Calculated properties

Mg2PtCu in P4/mmm was studied in PBEsol (remark: without LO-TO splitting), where its highest-frequency Γ mode without LO–TO splitting equals 302 cm-1.
monoclinic AgSeO3 in P2_1/m, No. 11 was studied in HISS (remark: without LO-TO splitting), where its highest-frequency Γ mode without LO–TO splitting equals 910 cm-1.
Si<sub>7</sub>C in P-4m2 ((110) biaxial strain, ε = -2.4%) was studied in r2SCAN (remark: without LO-TO splitting), where its highest-frequency Γ mode without LO–TO splitting equals 598 cm-1.
IrRhZnGa in F-43m (+1.5% biaxial strain in the (110) plane) was studied in PBEsol (remark: without LO-TO splitting), where its highest-frequency Γ mode without LO–TO splitting equals 224 cm-1.
Within PET-OMat-S (machine-learned potential), FeCo<sub>2</sub>Ga in Fm-3m ((001) biaxial strain, ε = +0.8%) (remark: without LO-TO splitting) is found to have a highest-frequency Γ mode without LO–TO splitting of 249 cm-1.
Within rVV10, AuAsSe in Cm (remark: without LO-TO splitting) is found to have a highest-frequency Γ mode without LO–TO splitting of 195 cm-1.
Within PET-MAD-S 1.6 (machine-learned potential), KBiSSe in R3m (remark: without LO-TO splitting) is found to have a highest-frequency Γ mode without LO–TO splitting of 224 cm-1.
Within HSE06, Cu<sub>2</sub>In in Fd-3m (remark: without LO-TO splitting) is found to have a highest-frequency Γ mode without LO–TO splitting of 278 cm-1.
Within PET-OMat-S (machine-learned potential), Nb<sub>2</sub>N (diniobium nitride) in R-3m (at 8 GPa) (remark: without LO-TO splitting) is found to have a highest-frequency Γ mode without LO–TO splitting of 579 cm-1.
Within HSE06+D3(BJ), VWSe<sub>3</sub>Te in P3m1 (remark: without LO-TO splitting) is found to have a highest-frequency Γ mode without LO–TO splitting of 380 cm-1.
MgCuAl in Imma (at 20 GPa) was studied in r2SCAN (remark: without LO-TO splitting), where its highest-frequency Γ mode without LO–TO splitting equals 565 cm-1.
Within PBEsol, Cr<sub>5</sub>Ta in P6/mmm (remark: without LO-TO splitting) is found to have a highest-frequency Γ mode without LO–TO splitting of 414 cm-1.
In3BP2As2 in Amm2 was studied in PBEsol (remark: without LO-TO splitting), where its highest-frequency Γ mode without LO–TO splitting equals 537 cm-1.
Within PBEsol, MgHfN<sub>2</sub> in R-3m (remark: without LO-TO splitting) is found to have a highest-frequency Γ mode without LO–TO splitting of 649 cm-1.
6H-cadmium iodide in P3m1 was studied in r2SCAN+D3(BJ) (remark: without LO-TO splitting), where its highest-frequency Γ mode without LO–TO splitting equals 150 cm-1.
NaLiAu<sub>2</sub>F<sub>8</sub> in C2/m was studied in HSE06 (remark: without LO-TO splitting), where its highest-frequency Γ mode without LO–TO splitting equals 619 cm-1.